At the HSE06 level, an O vacancy near the interface of amorphous Al2O3 on amorphous In3GaZn2O8 (5.2 Å into the amorphous Al2O3 from interface 1) (remark: one site in one model; one charge is only metastable; the defect moves or rebonds away from this site; a lower state of another sort isn't counted; a lower structure may be missing; this method missed its lab check) shows a (+2/+1) charge transition level above the VBM of amorphous In3GaZn2O8 of 4.32 eV and a (+2/0) charge transition level above the VBM of amorphous In3GaZn2O8 of 3.74 eV.